Calculated properties

a-InGaZnO4 obtained at a quenching rate of 270 K ps⁻¹, Zn atom (bonded to 3 O; to 4 O without the defect; 3.73 Å from the defect) at an O vacancy (charge +2; the missing O was bonded to 1 In, 1 Ga and 1 Zn; nearest metals Zn at 2.1 Å, In at 2.5 Å, Ga at 3.0 Å, Ga at 3.1 Å and Ga at 3.5 Å) by DFT (r2SCAN) (remark: not checked against measurements; a learned potential made the glass; without the cell's charged background, about 0.2 eV higher per unit of positive charge; with the core hole its sign may differ) → initial-state zinc 1s core-electron binding energy minus its mean value in the film without defects 0.32 eV, initial-state contribution to the Zn 1s binding energy shift, referenced to the same atom with no defect present 0.12 eV